DFT results

formula & system & functional & remark & log10 of the rate constant of the reaction from the adsorbed state in s⁻¹ (250 °C) \\
\hline
a-HfO$_{2}$ slab with 6.7 surface OH per nm² & reaction [C6H4N3]* + Hf(NMe2)4 → NMe2* + [C6H4N3]Hf(NMe2)3* (Hf(NMe2)4 = tetrakis(dimethylamido)hafnium) at a full inhibitor layer of benzotriazole (bound by benzotriazole + OH* → C6H4N3* + H2O; 4.2 per nm²), 1.19 nm² slab cell, gas phase at 10 Pa & transition-state theory on HSE06-D3(BJ)//r2SCAN+rVV10 & not checked against measurements; from a constrained structure, not a true saddle; one patch of a glass that a learned potential made; with estimated vibrations & -18.1 \\